Computed values

* CH2 adsorbed on tetragonal MoSi2(110) with mixed Mo/Si termination: r2SCAN+rVV10//rev-vdW-DF2 (remark: the same calculation in rev-vdW-DF2 missed its lab check) formation energy (against CH4(g) and H2(g)) 0.59 eV
* SiN(CH3)2 adsorbed on Si/Ti-terminated C54-TiSi2(131) (axes a < b < c): r2SCAN+rVV10//rev-vdW-DF2 (remark: the same calculation in rev-vdW-DF2 missed its lab check) formation energy (against CH4(g), NH3(g), SiH4(g) and H2(g)) -0.01 eV
* Rh(CO) adsorbate on Rh(111): r2SCAN+rVV10//rev-vdW-DF2 (remark: the same calculation in rev-vdW-DF2 missed its lab check; the slab's lower magnetic state isn't used) formation energy (against Rh(s), CH4(g), H2O(g) and H2(g)) 2.22 eV
* CNH adsorbed on the Si-terminated TiSi(210) surface (b < c < a): r2SCAN+rVV10//rev-vdW-DF2 (remark: the same calculation in rev-vdW-DF2 missed its lab check) formation energy (against CH4(g), NH3(g) and H2(g)) 2.07 eV
* CH2NC(CH3)NCH on Ni-terminated delta-Ni2Si(100) (axes b < a < c): r2SCAN+rVV10//rev-vdW-DF2 (remark: the same calculation in rev-vdW-DF2 missed its lab check) formation energy (against CH4(g), NH3(g) and H2(g)) 5.58 eV
* Al(acac) adsorbed on Al/Rh-terminated RhAl(110), acac: acetylacetonate: rev-vdW-DF2 (remark: this method missed its lab check) formation energy (against Al(s), CH4(g), H2O(g) and H2(g)) 1.95 eV
* SiHCl adsorbed on the Si-terminated HfSi(210) surface (b < c < a): rev-vdW-DF2 (remark: this method missed its lab check) formation energy (against SiH4(g), HCl(g) and H2(g)) -1.82 eV
* Ru(CH3C(CH)CHC(CH2)CH3)(EtCp) adsorbed on Ru(0001): optB88-vdW//rev-vdW-DF2 (remark: the same calculation in rev-vdW-DF2 missed its lab check; some starts fell apart, so it may be short-lived) formation energy (against Ru(s), CH4(g) and H2(g)) 10.40 eV
* monatomic hydrogen adsorbed on the (111) facet of Al3Sc terminated by both Al and Sc after uptake of 14.6 nitrogen adatoms per square nanometer, 1.16 nm² cell: r2SCAN+rVV10//rev-vdW-DF2 (remark: the same calculation in rev-vdW-DF2 missed its lab check on clean surfaces; the surface itself rearranges; the layer rearranges into a lower form than its reference; may include a further rebuilding of the surface) formation energy (against H2(g)) -1.06 eV, change in adsorption energy from the clean surface (positive if weaker) -0.56 eV
* Al(CH3)Cl adspecies on the Al termination of RuAl(100): optB88-vdW//rev-vdW-DF2 (remark: the same calculation in rev-vdW-DF2 missed its lab check) formation energy (against Al(s), CH4(g), HCl(g) and H2(g)) -1.54 eV
* CCH2CHC adsorbate on Ir(111): rev-vdW-DF2 (remark: this method missed its lab check) formation energy (against CH4(g) and H2(g)) 3.40 eV
* CHCCHCHC adspecies on the Si termination of NbSi2(10-12): optB88-vdW//rev-vdW-DF2 (remark: the same calculation in rev-vdW-DF2 missed its lab check) formation energy (against CH4(g) and H2(g)) 5.32 eV
* fluorine incorporated in place of oxygen in an amorphous oxide of In, Ga and Zn in the atomic ratio 3:1:1, at an O site originally bonded to Ga at 1.83 Å, In at 2.07 Å, In at 2.20 Å, Fermi level at the conduction band minimum, against ½F2 and ½O2: HSE (remark: a learned potential made the glass; not checked against measurements; one site in one model; includes a lasting rearrangement of the glass) formation energy (charge -1) 1.42 eV
* O interstitial defect in a low-density amorphous InGaZnO4 network (5.53 g cm⁻³), at a site where it rests at charge 0 as a peroxide ion, with O bonded to Ga at 1.86 Å, and O bonded to Zn at 2.12 Å, Zn at 2.14 Å, In at 2.22 Å, Fermi level at the conduction band minimum, against ½O2: r²SCAN (remark: a learned potential made the glass; not checked against measurements, and a related check on crystals missed; a single hole may be bound too weakly; one site in one model) formation energy (charge -1) 0.27 eV
* SiCl2N(C(CH3)(NCH(CH3)2))(CH(CH3)2) on the Co/Si-terminated CoSi(100) surface: r2SCAN+rVV10//rev-vdW-DF2 (remark: the same calculation in rev-vdW-DF2 missed its lab check; the slab's lower magnetic state isn't used) formation energy (against CH4(g), NH3(g), SiH4(g), HCl(g) and H2(g)) 2.83 eV
* SiICH3 adsorbed on the Si/Ti termination of Ti5Si3(0001): r2SCAN+rVV10//rev-vdW-DF2 (remark: the same calculation in rev-vdW-DF2 missed its lab check; run without spin, with rev-vdW-DF2's change with spin added; the program warned about an electronic state) formation energy (against CH4(g), SiH4(g), HI(g) and H2(g)) -2.49 eV